HSE06 hybrid DFT predicts that a complex of a missing silicon atom and a substitutional vanadium impurity at the silicon site in 4H-SiC (remark: V_Si–v_Si(0) can rearrange into a lower defect; V_Si–v_Si can rearrange into a lower defect) has a trap level E_t − E_v (0/−1) of 1.55 eV and a trap depth E_c − E_t (0/−1) of 1.59 eV.
r2SCAN with HSE06 band edges gives Ni on At's site in GeAt4O12 [P-1] (site 2i at 0.01 0.72 0.33) a trap level E_t − E_v (−3/−4) of 2.74 eV and a trap depth E_c − E_t (−3/−4) of 0.56 eV.
HSE06 hybrid DFT gives the point defect v_O in YAlO3 [Pnma, #62] (Wyckoff 4c, x = 0.48, y = 0.25, z = 0.58) (remark: further charges may be stable) a trap level E_t − E_v (+2/+1) of 3.49 eV, a trap depth E_c − E_t (+2/+1) of 3.94 eV, a trap level E_t − E_v (+1/0) of 4.13 eV, a trap depth E_c − E_t (+1/0) of 3.30 eV, a trap level E_t − E_v (0/−1) of 6.62 eV and a trap depth E_c − E_t (0/−1) of 0.81 eV.
r2SCAN with HSE06 band edges gives the point defect N_O in SrGa2Ge2O8 [P2_1/c, #14] (atomic position 4e: 0.26, 0.63, 0.0) a trap level E_t − E_v (0/−1) of 3.00 eV and a trap depth E_c − E_t (0/−1) of 2.14 eV.